Simulation summary

At the GGA-PBEsol level, Zr2Hf6N (No. 225) shows a V/N of 20 Å³ per atom.